| Crystal | System | Functional | Remark | Result |
|---|---|---|---|---|
| gaseous VBr2 | name: vanadium dibromide | ωB97M-V//ωB97X-D3(BJ) | - | V 3d share of the orbital emptied by vertical ionization 64 %; V 4s share of the orbital emptied by vertical ionization 24 %; Br 4p share of the orbital emptied by vertical ionization 10 %; root-mean-square radius of the orbital emptied by vertical ionization 1.4 Å |
| gaseous V(NMe2)3 | name: tris(dimethylamido)vanadium | ωB97M-V//ωB97X-D3(BJ) | - | V 3d share of the orbital emptied by vertical ionization 81 %; V 4s share of the orbital emptied by vertical ionization 12 %; root-mean-square radius of the orbital emptied by vertical ionization 1.2 Å |
| gaseous V(OiPr)2 | name: diisopropoxovanadium | ωB97M-V//ωB97X-D3(BJ) | - | V 3d share of the orbital emptied by vertical ionization 54 %; V 4s share of the orbital emptied by vertical ionization 41 %; root-mean-square radius of the orbital emptied by vertical ionization 1.4 Å |
| gaseous VMe2 | name: dimethylvanadium | ωB97M-V//ωB97X-D3(BJ) | - | V 3d share of the orbital emptied by vertical ionization 70 %; V 4s share of the orbital emptied by vertical ionization 22 %; C 2p share of the orbital emptied by vertical ionization 5 %; root-mean-square radius of the orbital emptied by vertical ionization 1.3 Å |
| gaseous VOF | name: fluorooxovanadium | ωB97M-V//ωB97X-D3(BJ) | - | V 3d share of the orbital emptied by vertical ionization 94 %; root-mean-square radius of the orbital emptied by vertical ionization 0.9 Å |
| gaseous VCl3(OEt) | name: trichloro(ethoxo)vanadium | ωB97M-V//ωB97X-D3(BJ) | - | V 3d share of the orbital emptied by vertical ionization 70 %; Cl 3p share of the orbital emptied by vertical ionization 23 %; share of the orbital emptied by vertical ionization that lies outside the free atoms' occupied shells 4 %; root-mean-square radius of the orbital emptied by vertical ionization 1.4 Å |
| gaseous V(iPr)Cl3 | name: trichloro(isopropyl)vanadium | ωB97M-V//ωB97X-D3(BJ) | - | V 3d share of the orbital emptied by vertical ionization 77 %; Cl 3p share of the orbital emptied by vertical ionization 19 %; root-mean-square radius of the orbital emptied by vertical ionization 1.3 Å |
| gaseous VO(OH) | name: hydroxooxovanadium | ωB97M-V//ωB97X-D3(BJ) | - | V 3d share of the orbital emptied by vertical ionization 94 %; root-mean-square radius of the orbital emptied by vertical ionization 0.9 Å |
| gaseous V(SH)2 | name: bis(sulfanyl)vanadium | ωB97M-V//ωB97X-D3(BJ) | spin-contaminated | V 3d share of the orbital emptied by vertical ionization 76 %; V 4s share of the orbital emptied by vertical ionization 17 %; S 3p share of the orbital emptied by vertical ionization 6 %; root-mean-square radius of the orbital emptied by vertical ionization 1.2 Å |
| gaseous VI | name: vanadium monoiodide | ωB97M-V//ωB97X-D3(BJ) | not a one-electron transition, so may not be a spectrum's first strong band | V 3d share of the orbital emptied by vertical ionization 81 %; I 5p share of the orbital emptied by vertical ionization 17 %; root-mean-square radius of the orbital emptied by vertical ionization 1.4 Å |
| gaseous VCl4 | name: vanadium tetrachloride | ωB97M-V//ωB97X-D3(BJ) | - | V 3d share of the orbital emptied by vertical ionization 68 %; Cl 3p share of the orbital emptied by vertical ionization 29 %; root-mean-square radius of the orbital emptied by vertical ionization 1.4 Å |